Calculations on orthorhombic IrNbS (space group Pmn2₁) with PET-MAD-S 1.6+D3(BJ) (machine-learned potential) yield a minimum optical phonon frequency ω_min at the Γ point (imaginary modes negative) of 103.8 1/cm. With MEAM (force field), we obtain for Mn2Ni (space group I4/mmm) (remark: not the ground state) a minimum optical phonon frequency ω_min at the Γ point (imaginary modes negative) of 132.4 1/cm.